Task: estimate the TASK on r2SCAN geometries result for BAs (F-43m) with Ge on 1.56% of the As sites (5.7×10²⁰ cm⁻³) (periodic array of neutral dopants, at the undoped r2SCAN lattice, no spin-orbit coupling) (remark: the same calculation in HSE06 missed its lab check).
Answer: hole optical effective mass 0.298 m_0 and bare plasma energy 1.62 eV

Q: What does r²SCAN give for Mn-substituted InP (F-43m, 3.12% Mn occupancy on the In site, 6.1×10²⁰ cm⁻³) (periodic array of neutral dopants, at the undoped r2SCAN+rVV10 lattice, site symmetry -43m, no spin-orbit coupling) (remark: the same calculation in HSE06 missed its lab check; the mass is rough, as the band is strongly mixed)?
A: The hole optical effective mass is 0.577 m_0 and the bare plasma energy is 1.21 eV.

Task: estimate the r²SCAN result for InAlP$_2$, P-4m2 phase, with 1.56% of P replaced by C (3.4 × 10^20 cm^-3) (ordered alloy, periodic array of neutral dopants, at the undoped r2SCAN lattice, no spin-orbit coupling) (remark: the same calculation in HSE06 missed its lab check).
Answer: hole optical effective mass 0.600 m_0 and bare plasma energy 0.884 eV

Q: What does HSE06 on r2SCAN geometries give for Mg-doped InAlP$_2$ (P-4m2, 6.25% of In sites substituted, 6.8×10²⁰ cm⁻³) (ordered alloy, periodic array of neutral dopants, at the undoped r2SCAN lattice, no spin-orbit coupling) (remark: this method missed its lab check)?
A: The hole optical effective mass is 0.645 m_0 and the bare plasma energy is 1.21 eV.

Task: estimate the TASK on r2SCAN geometries result for Cu-substituted CdTe (F-43m, 6.25% Cu occupancy on the Cd site, 9.0×10²⁰ cm⁻³) (periodic array of neutral dopants, at the undoped r2SCAN+rVV10 lattice, no spin-orbit coupling) (remark: the same calculation in HSE06 missed its lab check; the mass is rough, as the band is strongly mixed).
Answer: hole optical effective mass 0.711 m_0 and bare plasma energy 1.32 eV

Task: estimate the HSE06 on r2SCAN geometries result for In-doped Si$_3$Ge (P-4m2, 3.12% of Ge sites substituted, 3.8×10²⁰ cm⁻³) (ordered alloy, periodic array of neutral dopants, at the undoped r2SCAN lattice, no spin-orbit coupling) (remark: this method missed its lab check).
Answer: hole optical effective mass 0.353 m_0 and bare plasma energy 1.21 eV

Q: What does r²SCAN give for F-43m BP with [Si_P] = 2.7×10²¹ cm⁻³ (6.25% of P sites) (periodic array of neutral dopants, at the undoped r2SCAN lattice, no spin-orbit coupling) (remark: the same calculation in HSE06 missed its lab check)?
A: The hole optical effective mass is 0.460 m_0 and the bare plasma energy is 2.83 eV.

Task: estimate the TASK on r2SCAN geometries result for F-43m GaP with [Mg_Ga] = 1.5×10²¹ cm⁻³ (6.25% of Ga sites) (periodic array of neutral dopants, at the undoped r2SCAN lattice, no spin-orbit coupling) (remark: the same calculation in HSE06 missed its lab check).
Answer: hole optical effective mass 0.511 m_0 and bare plasma energy 2.04 eV

Task: estimate the TASK on r2SCAN geometries result for Cd-substituted GaP (F-43m, 3.12% Cd occupancy on the Ga site, 7.7×10²⁰ cm⁻³) (periodic array of neutral dopants, at the undoped r2SCAN lattice, no spin-orbit coupling) (remark: the same calculation in HSE06 missed its lab check).
Answer: hole optical effective mass 0.456 m_0 and bare plasma energy 1.53 eV

Q: What does TASK on r2SCAN geometries give for P-4m2 GaAlAs$_2$ doped with 1.4×10²¹ cm⁻³ Mg (12.5% of the Ga sites) (ordered alloy, periodic array of neutral dopants, at the undoped r2SCAN lattice, no spin-orbit coupling) (remark: the same calculation in HSE06 missed its lab check)?
A: The hole optical effective mass is 0.557 m_0 and the bare plasma energy is 1.84 eV.